When GaMe3 adsorbed on Si(111), with one OH on each top Si atom (molecular adsorption, coverage 0.87 nm⁻²) is calculated with r²SCAN+rVV10 (remark: an idealized termination), the shortest adsorbate–surface Ga–O distance is 2.20 Å and the largest Δd(Ga-C) on adsorption is 0.015 Å.